Simulation summary

r2SCAN gives Ag₂ZnSiS₄ (space group Pc) a nearest neighbours (Si–S) of 2.13 Å, a nearest neighbours (Zn–S) of 2.32 Å and a nearest neighbours (Ag–S) of 2.51 Å.
r²SCAN+U+rVV10 predicts that Ca₃MnBr₈ (space group R3̄m) has a nearest neighbours (Mn–Br) of 2.73 Å and a nearest neighbours (Ca–Br) of 2.86 Å.
r²SCAN+rVV10 gives 2H-MoTe₂ a nearest neighbours (Mo–Te) of 2.72 Å.
r²SCAN+rVV10 predicts that YPuBr₅ (space group P2₁/m) has a nearest neighbours (Y–Br) of 2.84 Å and a nearest neighbours (Pu–Br) of 2.99 Å.
r²SCAN+rVV10 gives Mg3Hg2Se5 (space group I-4m2) a nearest neighbours (Mg–Se) of 2.56 Å and a nearest neighbours (Hg–Se) of 2.65 Å.
r2SCAN predicts that ordered GaSb₀.₁₂₅As₀.₈₇₅ (space group F4̄3m) has a nearest neighbours (Ga–As) of 2.45 Å and a nearest neighbours (Ga–Sb) of 2.57 Å.
r2SCAN gives Sc₃Se₂S (space group Immm) a nearest neighbours (Sc–S) of 2.53 Å and a nearest neighbours (Sc–Se) of 2.69 Å.
r²SCAN+U+rVV10 gives Ni-lizardite (Ni₃Si₂O₅(OH)₄) a nearest neighbours (H–O) of 0.96 Å, a nearest neighbours (Si–O) of 1.59 Å and a nearest neighbours (Ni–O) of 2.01 Å.